Relaxed structures from a DFT study of these cases:
- P on Si's site with added H near the interface of HfO2 on Si(001)
- P on Si's site near the interface of HfO2 on Si(001)

They can include metastable forms and reference structures, such as a clean host or a free molecule. Learned potentials proposed many of the starting structures, and made any amorphous part.

A periodic cell (H5Hf39O90PSi103, charge +1, net moment 1 μB), relaxed in r2SCAN:
238
Lattice="10.8885 0 0 0 10.8885 0 -0.3885 -0.5417 31.6355" pbc="T T T"
O 1.304 9.318 0.158
O 1.178 4.12 0.269
Si 7.626 8.359 0.373
Si 0.148 10.461 0.398
Si 5.347 10.69 0.415
Si 2.398 3.052 0.524
Si 10.86 5.167 0.645
Si 7.431 3.156 0.724
Si 5.815 4.951 0.717
Si 2.376 8.193 0.673
Si 1.228 1.291 1.666
Si 9.311 9.454 1.682
Si 6.521 1.312 1.828
Si 9.291 4.001 1.91
Si 3.961 4.079 1.918
Si 6.684 6.771 1.886
Si 3.914 9.475 1.861
Si 1.131 6.72 1.961
Si 7.995 -0.047 3.094
Si 10.712 2.575 3.128
Si 2.537 -0.013 3.159
Si 5.265 8.098 3.212
Si 10.611 8.124 3.185
Si 5.199 2.625 3.267
Si 2.572 5.412 3.261
Si 8.037 5.443 3.281
Si 9.338 1.275 4.521
Si 1.173 3.986 4.514
Si 1.14 9.494 4.5
Si 6.648 9.488 4.511
Si 3.856 1.283 4.615
Si 6.61 4.031 4.551
Si 3.897 6.776 4.606
Si 9.368 6.777 4.639
Si 5.271 -0.077 5.904
Si 10.677 -0.069 5.901
Si 2.502 2.662 5.937
Si 7.984 2.657 5.883
Si 5.251 5.38 5.928
Si 10.741 5.369 5.911
Si 2.498 8.136 5.898
Si 7.969 8.139 5.927
Si 9.344 4.022 7.242
Si 1.133 1.298 7.269
Si 6.621 1.298 7.266
Si 3.879 4.023 7.29
Si 1.185 6.745 7.289
Si 6.617 6.755 7.261
Si 3.889 9.46 7.254
Si 9.334 9.474 7.297
Si 2.519 -0.064 8.587
Si 5.256 2.656 8.631
Si 10.671 2.667 8.623
Si 8.001 5.403 8.592
Si 5.231 8.078 8.615
Si 10.691 8.099 8.644
Si 7.965 -0.058 8.654
Si 2.534 5.384 8.665
Si 6.64 4.057 9.945
Si 3.857 1.284 9.96
Si 9.324 1.322 10.004
Si 1.133 4.02 9.998
Si 3.912 6.73 10.029
Si 9.336 6.729 10.01
Si 6.586 9.428 9.976
Si 1.188 9.47 9.972
Si 5.174 -0.12 11.302
Si 10.725 -0.035 11.315
Si 2.48 2.619 11.33
Si 7.989 2.749 11.338
Si 2.54 8.112 11.345
Si 7.926 8.056 11.35
Si 5.311 5.361 11.372
Si 10.698 5.381 11.395
Si 6.551 1.322 12.514
Si 3.868 3.982 12.638
Si 9.33 9.476 12.575
Si 1.236 6.732 12.714
Si 1.154 1.296 12.771
Si 9.346 4.042 12.804
Si 6.609 6.709 12.815
Si 3.859 9.443 12.768
Si 7.959 0.03 13.813
P 5.043 2.419 13.83
Si 10.704 8.153 13.945
Si 2.655 5.373 14.099
Si 5.209 8.076 14.137
Si 2.505 -0.07 14.152
Si -0.136 2.71 14.162
Si 8.043 5.418 14.218
H 5.91 3.437 14.857
Si 6.672 9.579 15.164
Si 9.22 1.317 15.287
Si 9.492 6.809 15.42
Si 1.115 9.412 15.44
Si 3.92 1.277 15.499
Si 1.29 4.088 15.512
Si 3.928 6.711 15.624
Si 6.871 4.269 15.924
Si 8.102 8.346 16.468
Si 10.318 -0.281 16.558
Si 5.559 0.014 16.726
Si 0.338 5.87 16.723
Si 1.994 7.608 16.654
Si 2.923 2.991 16.85
Si 7.756 2.301 16.859
Si 5.146 5.28 17.172
O 9.172 9.498 17.202
O 6.6 1.179 17.282
O 6.963 7.657 17.359
O 4.063 4.027 17.499
O 4.967 9.96 17.934
O 10.59 0.446 18.005
H 8.528 2.664 18.066
H 2.211 8.025 18.056
O 2.362 2.266 18.192
O -0.019 5.422 18.227
O 5.635 5.837 18.624
Hf 5.975 8.027 19.098
Hf 9.249 10.251 19.315
O 7.738 9.001 19.415
Hf 1.016 1.43 19.455
O 1.678 10.32 19.527
O 3.901 7.935 19.594
Hf 3.678 10.04 19.704
O 10.591 2.866 19.775
O 8.574 6.167 19.848
O 8.096 0.913 19.883
O 4.369 1.091 19.952
O 6.013 3.063 20.026
Hf 10.117 4.881 19.986
Hf 3.997 3.191 20.277
O 10.138 8.761 20.299
O 2.521 4.577 20.483
Hf 6.852 4.976 20.503
O 5.505 9.732 20.604
O 8.528 3.796 20.69
O 10.505 0.404 20.774
Hf 6.273 0.874 20.798
O 6.536 7.161 20.795
O 2.115 2.002 21.054
O 4.841 5.078 21.118
Hf 3.344 6.637 21.154
Hf 8.414 7.883 21.192
Hf 9.223 2.021 21.399
O 0.374 5.306 21.54
Hf 0.872 9.602 21.48
O 1.536 7.67 21.587
O 2.957 10.097 21.627
O 7.63 9.929 21.889
O 7.317 1.949 22.197
O 4.091 2.879 22.278
Hf 1.671 3.835 22.288
O 4.421 7.696 22.343
O 9.157 6.366 22.413
O 6.931 4.943 22.534
O -0.207 2.85 22.556
O 5.254 0.455 22.655
Hf 3.209 0.872 22.766
O 10.19 8.759 22.84
Hf 5.717 9.12 22.776
O 3.041 5.453 22.945
Hf 0.177 6.79 23.009
O 1.091 -0.218 23.258
Hf 5.033 4.554 23.266
O 7.449 7.995 23.261
O 9.25 0.794 23.39
O 2.053 2.285 23.677
Hf 8.637 9.787 23.734
Hf 7.865 6.037 24.037
Hf 0.226 1.505 24.097
Hf 6.79 1.51 24.114
O 0.871 5.063 24.065
O 6.008 3.273 24.447
O 1.645 7.754 24.351
O 6.701 10.377 24.447
O 3.311 -0.238 24.503
O 5.752 6.027 24.523
O 9.947 6.682 24.843
O 4.99 8.615 24.761
Hf 2.626 6.018 24.965
O 3.685 4.271 25.103
O 8.565 4.444 25.224
Hf 1.668 9.594 25.286
O 0.273 2.885 25.548
O 5.133 1.351 25.594
O 8.891 9.639 25.714
O 0.735 0.42 25.797
O 8.017 1.534 25.766
Hf 10.534 4.824 25.779
O 7.67 7.069 25.857
Hf 4.792 10.293 25.913
Hf 5.692 7.279 26.114
Hf 4.404 3.017 26.418
O 3.676 6.861 26.494
O 1.426 5.686 26.56
Hf 9.427 7.79 26.587
O 0.367 8.727 26.746
O 3.064 9.509 26.797
Hf 7.814 3.308 26.853
O 5.957 4.213 26.91
O 6.242 9.215 27.06
Hf 8.028 -0.12 27.321
O 2.528 2.714 27.346
Hf 0.496 1.846 27.369
O 9.792 3.4 27.363
O 9.909 6.01 27.519
O 4.51 0.337 27.948
O 9.834 0.518 27.874
O 7.102 1.711 28.014
Hf 2.362 6.695 28.137
O 6.137 6.747 28.118
O 8.912 8.919 28.224
O 1.448 0.241 28.557
O 3.698 5.305 28.678
Hf -0.055 9.742 28.7
O 4.751 2.965 28.768
O 7.844 4.333 28.751
Hf 3.135 9.953 28.827
Hf 5.88 4.906 28.892
Hf 10.112 4.643 29.026
O 1.653 8.487 29.018
O 0.552 2.996 29.096
O 6.947 -0.431 29.203
Hf 2.529 3.639 29.158
O 1.223 5.389 29.193
O 4.377 8.436 29.227
Hf 6.363 8.492 29.185
Hf 5.653 1.18 29.285
O 7.481 7.339 30.483
O 10.208 10.251 30.522
O 4.417 -0.046 30.638
O 2.785 2.425 30.734
O 5.349 4.856 30.803
H 7.254 2.279 30.879
O 9.77 5.12 30.919
H 2.64 6.973 31.154
O 6.076 8.999 31.568

A periodic cell (H5Hf39O90PSi103, charge +2), relaxed in r2SCAN:
238
Lattice="10.8885 0 0 0 10.8885 0 -0.3885 -0.5417 31.6355" pbc="T T T"
O 1.312 9.328 0.168
O 1.178 4.127 0.288
Si 7.633 8.373 0.379
Si 0.151 10.466 0.397
Si 5.355 10.703 0.419
Si 2.399 3.06 0.531
Si 10.859 5.175 0.648
Si 7.438 3.164 0.729
Si 5.822 4.958 0.719
Si 2.384 8.199 0.673
Si 1.228 1.298 1.672
Si 9.317 9.465 1.692
Si 6.526 1.325 1.838
Si 9.291 4.01 1.919
Si 3.969 4.088 1.925
Si 6.688 6.781 1.89
Si 3.92 9.484 1.862
Si 1.134 6.731 1.964
Si 7.999 -0.035 3.099
Si 10.714 2.585 3.13
Si 2.54 -0.007 3.158
Si 5.269 8.107 3.212
Si 10.616 8.134 3.188
Si 5.202 2.635 3.278
Si 2.574 5.42 3.261
Si 8.041 5.456 3.285
Si 9.341 1.286 4.524
Si 1.175 3.995 4.515
Si 1.145 9.504 4.505
Si 6.65 9.498 4.511
Si 3.855 1.291 4.616
Si 6.615 4.046 4.561
Si 3.9 6.787 4.605
Si 9.37 6.788 4.643
Si 5.272 -0.069 5.902
Si 10.68 -0.059 5.901
Si 2.502 2.671 5.935
Si 7.99 2.666 5.888
Si 5.25 5.396 5.933
Si 10.744 5.38 5.91
Si 2.501 8.143 5.899
Si 7.97 8.152 5.926
Si 9.351 4.035 7.244
Si 1.134 1.309 7.268
Si 6.619 1.308 7.262
Si 3.879 4.032 7.285
Si 1.185 6.754 7.287
Si 6.619 6.775 7.265
Si 3.892 9.47 7.253
Si 9.334 9.486 7.296
Si 2.517 -0.058 8.582
Si 7.964 -0.045 8.648
Si 5.255 2.667 8.624
Si 10.679 2.676 8.627
Si 8.001 5.414 8.586
Si 5.231 8.097 8.622
Si 10.69 8.108 8.639
Si 2.537 5.393 8.659
Si 6.637 4.067 9.934
Si 3.857 1.294 9.951
Si 9.324 1.331 9.999
Si 1.146 4.032 10.002
Si 3.909 6.739 10.022
Si 9.336 6.738 10.002
Si 1.186 9.479 9.967
Si 6.589 9.453 9.984
Si 5.159 -0.102 11.309
Si 10.719 -0.031 11.308
Si 2.485 2.612 11.334
Si 7.987 2.764 11.326
Si 2.534 8.116 11.336
Si 7.928 8.067 11.342
Si 5.312 5.372 11.36
Si 10.699 5.392 11.384
Si 6.56 1.34 12.521
Si 3.867 4.005 12.639
Si 9.328 9.48 12.574
Si 1.23 6.74 12.707
Si 1.14 1.3 12.766
Si 9.35 4.046 12.787
Si 6.598 6.728 12.801
Si 3.851 9.443 12.76
Si 7.954 0.029 13.815
P 5.052 2.449 13.867
Si 10.695 8.15 13.945
Si 2.488 -0.077 14.13
Si 2.638 5.379 14.095
Si 5.202 8.085 14.134
Si -0.148 2.716 14.156
Si 8.043 5.433 14.184
H 5.902 3.41 14.758
Si 6.666 9.581 15.165
Si 9.219 1.315 15.286
Si 9.483 6.809 15.438
Si 1.107 9.41 15.448
Si 3.899 1.268 15.502
Si 1.273 4.091 15.504
Si 3.914 6.72 15.613
Si 6.887 4.293 15.899
Si 8.089 8.348 16.476
Si 10.311 -0.281 16.567
Si 5.545 0.01 16.724
Si 0.334 5.866 16.734
Si 1.987 7.608 16.663
Si 7.747 2.297 16.847
Si 2.891 2.981 16.836
Si 5.112 5.28 17.149
O 9.165 9.496 17.199
O 6.572 1.2 17.256
O 6.945 7.647 17.348
O 4.054 4.011 17.435
O 4.955 9.962 17.926
O 10.582 0.444 18.008
H 8.488 2.716 18.057
H 2.218 8.024 18.062
O 2.344 2.253 18.174
O -0.016 5.406 18.231
O 5.63 5.809 18.593
Hf 5.971 8.014 19.106
Hf 9.248 10.242 19.323
O 7.738 8.988 19.405
Hf 1.018 1.423 19.468
O 1.674 10.311 19.524
O 3.901 7.919 19.588
Hf 3.674 10.029 19.711
O 10.589 2.856 19.773
O 8.574 6.149 19.839
O 8.096 0.909 19.872
O 4.376 1.076 19.954
O 6.019 3.054 20.018
Hf 10.118 4.87 19.999
Hf 4.011 3.176 20.31
O 10.136 8.748 20.3
O 2.528 4.56 20.488
Hf 6.857 4.956 20.513
O 5.507 9.71 20.595
O 8.535 3.784 20.707
O 10.504 0.393 20.775
Hf 6.279 0.845 20.803
O 6.537 7.136 20.784
O 2.123 1.992 21.058
O 4.847 5.064 21.124
Hf 3.344 6.623 21.16
Hf 8.414 7.87 21.19
Hf 9.223 2.006 21.409
O 0.382 5.298 21.543
Hf 0.871 9.59 21.485
O 1.54 7.66 21.589
O 2.957 10.083 21.628
O 7.631 9.925 21.879
O 7.313 1.932 22.197
O 4.106 2.859 22.298
Hf 1.671 3.827 22.298
O 4.425 7.684 22.34
O 9.159 6.356 22.406
O 6.936 4.931 22.54
O -0.205 2.84 22.557
O 5.252 0.43 22.655
Hf 3.207 0.854 22.778
O 10.192 8.752 22.839
Hf 5.715 9.109 22.786
O 3.046 5.442 22.948
Hf 0.179 6.782 23.013
O 1.095 -0.224 23.258
Hf 5.04 4.546 23.28
O 7.452 7.988 23.251
O 9.254 0.785 23.385
O 2.054 2.275 23.681
Hf 8.639 9.78 23.733
Hf 7.87 6.031 24.038
Hf 0.227 1.495 24.103
Hf 6.788 1.502 24.118
O 0.873 5.054 24.066
O 1.645 7.744 24.354
O 6.709 10.367 24.449
O 3.31 -0.255 24.508
O 6.024 3.271 24.462
O 5.756 6.023 24.524
O 9.947 6.676 24.841
O 4.993 8.608 24.762
Hf 2.628 6.009 24.968
O 3.69 4.262 25.106
O 8.568 4.44 25.222
Hf 1.668 9.583 25.295
O 5.126 1.343 25.584
O 0.274 2.876 25.551
O 8.904 9.634 25.711
O 0.737 0.41 25.801
O 8.022 1.529 25.761
Hf 10.534 4.815 25.78
O 7.671 7.068 25.854
Hf 4.794 10.286 25.917
Hf 5.693 7.272 26.119
Hf 4.404 3.008 26.424
O 3.675 6.854 26.496
O 1.425 5.676 26.559
Hf 9.428 7.783 26.589
Hf 7.81 3.307 26.847
O 0.373 8.713 26.757
O 3.068 9.499 26.803
O 5.952 4.215 26.913
O 6.247 9.213 27.059
Hf 8.032 -0.12 27.316
O 2.527 2.712 27.349
Hf 0.497 1.841 27.374
O 9.788 3.393 27.363
O 9.908 6.002 27.517
O 4.509 0.339 27.945
O 9.836 0.511 27.876
O 7.098 1.711 28.003
Hf 2.35 6.689 28.135
O 6.14 6.748 28.122
O 8.909 8.914 28.223
O 1.449 0.236 28.562
O 3.693 5.309 28.685
Hf -0.052 9.736 28.7
O 4.749 2.966 28.773
O 7.842 4.331 28.751
Hf 3.139 9.948 28.829
Hf 5.877 4.906 28.892
Hf 10.104 4.636 29.025
O 1.661 8.483 29.027
O 0.549 2.993 29.1
O 6.954 -0.426 29.201
Hf 2.526 3.64 29.159
O 1.215 5.385 29.195
O 4.4 8.456 29.248
Hf 6.382 8.496 29.182
Hf 5.654 1.18 29.279
O 7.492 7.35 30.494
O 10.205 10.247 30.524
O 4.428 -0.028 30.649
O 2.787 2.437 30.745
O 5.351 4.861 30.807
H 7.266 2.281 30.888
O 9.767 5.119 30.923
H 2.646 6.977 31.155
O 6.091 9.018 31.586

A periodic cell (H5Hf39O90PSi103, charge +2), relaxed in r2SCAN:
238
Lattice="10.8885 0 0 0 10.8885 0 -0.3885 -0.5417 31.6355" pbc="T T T"
O 1.316 9.343 0.161
O 1.182 4.142 0.283
Si 7.635 8.383 0.381
Si 0.153 10.478 0.395
Si 5.356 10.711 0.42
Si 2.402 3.072 0.533
Si 10.862 5.188 0.645
Si 7.439 3.176 0.726
Si 5.822 4.968 0.715
Si 2.384 8.213 0.674
Si 1.229 1.312 1.665
Si 9.32 9.478 1.689
Si 6.526 1.338 1.835
Si 9.293 4.024 1.914
Si 3.969 4.103 1.921
Si 6.686 6.791 1.884
Si 3.919 9.498 1.863
Si 1.133 6.745 1.961
Si 8.004 -0.019 3.096
Si 10.715 2.598 3.126
Si 2.54 0.011 3.158
Si 5.269 8.118 3.208
Si 10.62 8.151 3.191
Si 5.208 2.656 3.276
Si 2.576 5.439 3.26
Si 8.04 5.469 3.281
Si 9.344 1.304 4.526
Si 1.175 4.012 4.508
Si 1.146 9.524 4.508
Si 6.653 9.509 4.501
Si 3.858 1.31 4.612
Si 6.618 4.064 4.561
Si 3.898 6.805 4.606
Si 9.369 6.804 4.639
Si 5.274 -0.058 5.888
Si 10.685 -0.036 5.909
Si 2.501 2.689 5.931
Si 7.995 2.689 5.891
Si 5.255 5.419 5.933
Si 10.742 5.394 5.904
Si 2.506 8.166 5.904
Si 7.975 8.174 5.924
Si 6.628 1.309 7.245
Si 1.139 1.332 7.279
Si 3.88 4.052 7.278
Si 9.359 4.053 7.254
Si 1.176 6.775 7.279
Si 6.619 6.804 7.266
Si 3.894 9.499 7.259
Si 9.336 9.507 7.3
Si 2.526 -0.031 8.597
Si 5.239 2.647 8.592
Si 10.692 2.704 8.647
Si 2.523 5.407 8.647
Si 8.004 5.447 8.583
Si 5.254 8.147 8.631
Si 10.691 8.13 8.643
Si 7.975 -0.018 8.657
Si 6.658 4.026 9.872
Si 3.859 1.315 9.98
Si 9.332 1.357 10.015
Si 1.163 4.054 10.03
Si 3.869 6.811 9.986
Si 9.344 6.755 10.014
Si 1.188 9.503 9.972
Si 6.585 9.518 10.017
Si 5.095 5.187 11.144
Si 10.742 0.003 11.323
Si 7.988 2.782 11.344
Si 7.981 8.154 11.336
Si 5.19 -0.02 11.373
Si 2.499 2.637 11.379
Si 10.712 5.424 11.399
Si 2.527 8.158 11.365
H 6.134 5.838 12.151
Si 6.563 1.438 12.613
Si 9.363 9.533 12.61
Si 3.871 3.984 12.742
Si 1.224 6.775 12.729
Si 1.147 1.326 12.795
Si 9.348 4.088 12.783
Si 3.854 9.497 12.77
Si 6.82 6.981 13.028
Si 7.973 0.08 13.831
Si 10.687 8.16 13.99
P 5.269 2.703 14.105
Si 2.636 5.427 14.114
Si 2.523 -0.018 14.168
Si -0.159 2.748 14.164
Si 5.161 8.14 14.189
Si 8.044 5.385 14.269
Si 6.688 9.612 15.168
Si 9.236 1.34 15.326
Si 3.964 1.334 15.516
Si 1.28 4.108 15.507
Si 9.49 6.786 15.495
Si 1.122 9.442 15.461
Si 6.557 4.028 15.59
Si 3.906 6.735 15.659
Si 8.096 8.354 16.479
Si 10.318 -0.272 16.588
Si 5.543 0.008 16.747
Si 1.987 7.644 16.692
Si 7.664 2.308 16.791
Si 0.365 5.876 16.77
Si 2.868 2.967 16.854
Si 5.089 5.208 17.117
O 9.168 9.499 17.2
O 6.61 1.14 17.318
O 6.914 7.673 17.311
O 3.974 4.022 17.52
O 4.934 9.936 17.915
O 10.569 0.436 18.037
H 8.313 2.948 17.96
H 2.209 8.065 18.089
O 2.288 2.217 18.158
O 0.032 5.402 18.263
O 5.719 5.733 18.515
Hf 5.97 8.001 19.085
Hf 9.233 10.235 19.34
O 7.733 8.967 19.387
Hf 1.005 1.403 19.486
O 1.667 10.289 19.537
O 3.91 7.889 19.574
Hf 3.671 10.012 19.714
O 10.581 2.842 19.782
O 8.585 6.133 19.831
O 8.092 0.912 19.871
O 4.354 1.065 19.928
O 6.009 3.015 20.03
Hf 10.125 4.855 20.012
Hf 3.991 3.168 20.3
O 10.127 8.735 20.309
O 2.512 4.548 20.494
Hf 6.857 4.937 20.482
O 5.511 9.706 20.58
O 8.529 3.773 20.706
O 6.534 7.107 20.749
O 10.494 0.377 20.792
Hf 6.266 0.869 20.784
O 2.121 1.981 21.064
O 4.842 5.051 21.084
Hf 3.345 6.612 21.158
Hf 8.405 7.847 21.182
Hf 9.22 1.997 21.414
Hf 0.87 9.575 21.491
O 0.38 5.286 21.558
O 1.542 7.647 21.586
O 2.963 10.068 21.632
O 7.65 9.9 21.862
O 7.311 1.924 22.195
O 4.096 2.859 22.29
Hf 1.674 3.818 22.31
O 4.439 7.675 22.326
O 9.161 6.349 22.405
O 6.928 4.936 22.518
O 5.249 0.429 22.637
O -0.205 2.83 22.562
Hf 3.205 0.846 22.778
Hf 5.717 9.111 22.773
O 3.056 5.437 22.945
O 10.206 8.743 22.854
Hf 0.182 6.774 23.018
O 7.444 7.973 23.237
O 1.099 -0.229 23.257
Hf 5.045 4.537 23.266
O 9.248 0.776 23.39
O 2.055 2.264 23.688
Hf 8.641 9.766 23.724
Hf 7.867 6.019 24.031
Hf 0.226 1.486 24.106
Hf 6.796 1.494 24.116
O 0.883 5.045 24.07
O 6.027 3.264 24.443
O 1.653 7.735 24.353
O 6.708 10.358 24.427
O 3.312 -0.26 24.507
O 5.755 6.011 24.52
O 9.95 6.665 24.84
O 4.993 8.603 24.755
Hf 2.636 6 24.969
O 3.692 4.25 25.104
O 8.569 4.431 25.218
Hf 1.669 9.574 25.294
O 5.134 1.336 25.581
O 0.274 2.869 25.552
O 8.899 9.628 25.706
O 0.74 0.403 25.802
O 8.022 1.521 25.762
Hf 10.536 4.809 25.78
O 7.673 7.062 25.843
Hf 4.795 10.279 25.914
Hf 5.696 7.267 26.11
Hf 4.403 2.997 26.424
O 3.68 6.849 26.495
O 1.429 5.671 26.559
Hf 9.428 7.779 26.585
Hf 7.813 3.301 26.849
O 0.373 8.707 26.752
O 3.07 9.494 26.802
O 5.953 4.204 26.907
O 6.249 9.21 27.052
Hf 8.034 -0.125 27.315
O 2.528 2.705 27.349
Hf 0.499 1.836 27.375
O 9.79 3.39 27.363
O 9.909 5.998 27.515
O 4.509 0.337 27.942
O 9.838 0.506 27.873
O 7.102 1.707 28.005
Hf 2.353 6.686 28.133
O 6.144 6.744 28.115
O 8.911 8.908 28.22
O 1.45 0.232 28.562
O 7.842 4.329 28.747
O 3.694 5.305 28.683
Hf -0.052 9.731 28.702
O 4.75 2.962 28.772
Hf 3.141 9.945 28.828
Hf 5.877 4.902 28.886
Hf 10.106 4.635 29.025
O 1.661 8.48 29.023
O 0.55 2.99 29.099
O 6.954 -0.431 29.197
Hf 2.526 3.637 29.159
O 1.217 5.384 29.193
O 4.401 8.452 29.245
Hf 6.383 8.491 29.178
Hf 5.654 1.176 29.278
O 7.493 7.358 30.495
O 10.203 10.253 30.521
O 4.428 -0.027 30.646
O 2.787 2.439 30.745
O 5.356 4.869 30.802
H 7.269 2.292 30.886
O 9.768 5.128 30.919
H 2.651 6.988 31.161
O 6.091 9.025 31.589

A periodic cell (H5Hf39O90PSi103, charge +2), relaxed in r2SCAN:
238
Lattice="10.8885 0 0 0 10.8885 0 -0.3885 -0.5417 31.6355" pbc="T T T"
O 1.337 9.353 0.162
O 1.197 4.148 0.285
Si 7.646 8.387 0.381
Si 0.165 10.481 0.397
Si 5.369 10.716 0.425
Si 2.413 3.075 0.535
Si 10.873 5.191 0.647
Si 7.457 3.183 0.728
Si 5.837 4.973 0.717
Si 2.4 8.22 0.676
Si 1.241 1.315 1.669
Si 9.334 9.479 1.69
Si 6.543 1.345 1.836
Si 9.309 4.028 1.921
Si 3.984 4.105 1.922
Si 6.702 6.796 1.888
Si 3.934 9.502 1.869
Si 1.146 6.75 1.96
Si 8.021 -0.011 3.095
Si 10.735 2.604 3.134
Si 2.554 0.015 3.163
Si 5.286 8.125 3.215
Si 10.635 8.154 3.192
Si 5.225 2.66 3.279
Si 2.595 5.446 3.257
Si 8.057 5.474 3.286
Si 9.361 1.307 4.527
Si 1.201 4.018 4.513
Si 1.161 9.525 4.511
Si 6.67 9.525 4.504
Si 3.876 1.313 4.616
Si 6.634 4.069 4.565
Si 3.916 6.808 4.61
Si 9.388 6.807 4.643
Si 5.292 -0.047 5.903
Si 10.699 -0.034 5.911
Si 2.53 2.697 5.938
Si 8.014 2.693 5.891
Si 5.272 5.421 5.94
Si 10.771 5.402 5.908
Si 2.522 8.17 5.908
Si 7.99 8.184 5.917
Si 9.381 4.058 7.246
Si 1.165 1.333 7.272
Si 6.641 1.333 7.26
Si 3.905 4.056 7.299
Si 1.207 6.775 7.292
Si 6.629 6.825 7.258
Si 3.912 9.498 7.265
Si 9.351 9.506 7.3
Si 2.55 -0.022 8.601
Si 7.966 -0.031 8.649
Si 5.286 2.683 8.636
Si 10.724 2.713 8.637
Si 8.041 5.479 8.553
Si 5.246 8.131 8.645
Si 10.714 8.136 8.642
Si 2.559 5.416 8.669
Si 6.668 4.145 9.888
Si 3.878 1.333 9.988
Si 9.382 1.302 9.977
Si 1.192 4.051 10.035
Si 3.929 6.754 10.038
Si 9.359 6.774 10.009
Si 1.216 9.499 9.969
Si 6.6 9.489 10.019
Si 8.215 2.936 11.169
Si -0.121 -0.023 11.334
Si 2.535 8.122 11.347
Si 5.126 -0.106 11.357
Si 2.539 2.658 11.397
Si 5.334 5.387 11.378
Si 10.727 5.424 11.386
Si 7.94 8.091 11.355
H 6.811 2.382 11.81
Si 9.358 9.485 12.576
Si 3.937 4.025 12.718
Si 1.235 6.761 12.731
Si 6.38 1.236 12.802
Si 1.176 1.322 12.79
Si 9.39 4.1 12.827
Si 6.613 6.747 12.804
Si 3.824 9.437 12.796
Si 8.044 0.066 13.84
Si 10.676 8.137 13.979
Si 2.657 5.414 14.111
Si 5.205 8.09 14.146
Si 2.512 -0.042 14.178
Si -0.124 2.732 14.174
P 5.206 2.687 14.177
Si 7.965 5.383 14.197
Si 6.66 9.62 15.142
Si 9.252 1.355 15.343
Si 9.43 6.77 15.445
Si 1.282 4.118 15.508
Si 1.102 9.422 15.457
Si 3.909 1.314 15.568
Si 6.559 4.018 15.597
Si 3.906 6.746 15.652
Si 8.074 8.361 16.453
Si 10.311 10.601 16.588
Si 5.529 -0.001 16.748
Si 0.312 5.875 16.743
Si 1.965 7.624 16.685
Si 7.658 2.302 16.802
Si 2.845 2.982 16.88
Si 5.083 5.215 17.111
O 9.152 9.491 17.189
O 6.608 1.125 17.311
O 6.898 7.685 17.295
O 3.975 4.025 17.521
O 4.937 9.92 17.919
O 10.562 0.422 18.037
H 8.315 2.925 17.975
H 2.167 8.042 18.087
O 2.281 2.255 18.204
O -0.014 5.391 18.236
O 5.718 5.738 18.509
Hf 5.958 7.997 19.075
Hf 9.218 10.227 19.34
O 7.721 8.959 19.384
Hf 0.989 1.395 19.495
O 1.656 10.284 19.538
O 3.898 7.884 19.57
Hf 3.659 10.004 19.717
O 10.563 2.833 19.782
O 8.571 6.13 19.832
O 8.077 0.905 19.87
O 4.337 1.058 19.922
O 5.991 3.01 20.026
Hf 10.109 4.849 20.001
Hf 3.969 3.161 20.289
O 10.113 8.73 20.309
O 2.493 4.543 20.493
Hf 6.84 4.935 20.477
O 5.499 9.703 20.582
O 8.513 3.769 20.699
O 6.519 7.105 20.746
O 10.478 0.37 20.794
Hf 6.249 0.869 20.782
O 2.103 1.971 21.071
O 4.825 5.047 21.075
Hf 3.333 6.608 21.154
Hf 8.389 7.841 21.181
Hf 9.204 1.994 21.412
Hf 0.856 9.568 21.491
O 0.36 5.28 21.552
O 1.528 7.641 21.584
O 2.95 10.062 21.633
O 7.64 9.893 21.86
O 7.297 1.923 22.192
O 4.08 2.855 22.282
Hf 1.658 3.814 22.308
O 4.425 7.671 22.325
O 9.146 6.345 22.407
O 6.912 4.933 22.513
O 5.237 0.427 22.636
O -0.221 2.825 22.562
Hf 3.192 0.843 22.778
Hf 5.704 9.107 22.77
O 3.043 5.432 22.942
O 10.195 8.738 22.854
Hf 0.168 6.768 23.015
O 7.43 7.968 23.237
O 1.087 -0.234 23.258
Hf 5.03 4.532 23.26
O 9.232 0.773 23.39
O 2.041 2.261 23.688
Hf 8.628 9.761 23.723
Hf 7.853 6.013 24.03
Hf 0.212 1.481 24.105
Hf 6.788 1.49 24.115
O 0.87 5.04 24.066
O 6.01 3.258 24.437
O 1.642 7.732 24.35
O 6.696 10.354 24.424
O 3.302 -0.262 24.508
O 5.742 6.005 24.519
O 9.939 6.66 24.84
O 4.982 8.598 24.754
Hf 2.625 5.997 24.965
O 3.68 4.246 25.1
O 8.558 4.426 25.217
Hf 1.66 9.57 25.292
O 5.128 1.332 25.583
O 0.263 2.864 25.551
O 8.889 9.624 25.705
O 0.73 0.398 25.802
O 8.013 1.518 25.762
Hf 10.525 4.805 25.779
O 7.662 7.056 25.842
Hf 4.787 10.275 25.912
Hf 5.686 7.263 26.109
Hf 4.396 2.995 26.419
O 3.67 6.842 26.494
O 1.419 5.665 26.555
Hf 9.418 7.775 26.583
O 0.364 8.702 26.751
O 3.063 9.487 26.801
Hf 7.805 3.299 26.852
O 5.946 4.202 26.904
O 6.242 9.207 27.05
Hf 8.026 -0.126 27.314
O 2.521 2.702 27.348
Hf 0.492 1.832 27.375
O 9.783 3.387 27.364
O 9.899 5.995 27.514
O 4.501 0.333 27.942
O 9.832 0.502 27.874
O 7.097 1.706 28.006
Hf 2.339 6.679 28.129
O 6.135 6.743 28.116
O 8.903 8.905 28.22
O 1.444 0.227 28.56
O 7.834 4.328 28.748
O 3.685 5.303 28.686
Hf -0.059 9.727 28.7
O 4.744 2.961 28.769
Hf 3.135 9.938 28.826
Hf 5.868 4.9 28.885
Hf 10.097 4.631 29.026
O 1.656 8.473 29.02
O 0.543 2.985 29.1
O 6.949 -0.431 29.193
Hf 2.519 3.633 29.158
O 1.207 5.378 29.19
Hf 6.385 8.49 29.178
Hf 5.645 1.174 29.276
O 4.404 8.46 29.256
O 7.5 7.361 30.495
O 10.208 10.248 30.523
O 4.435 -0.021 30.654
O 2.791 2.437 30.744
O 5.363 4.871 30.803
H 7.29 2.3 30.889
O 9.771 5.123 30.922
H 2.666 6.995 31.162
O 6.103 9.029 31.593
